Calculated properties

- hexagonal tantalum diboride (P6/mmm), migration of the niobium interstitial: r2SCAN m_Nb, lowest-energy state 0 Bohr magnetons, ground-state relaxation volume 33.1 Å^3, d_min(Nb-B) in the lowest-energy configuration 2.18 angstrom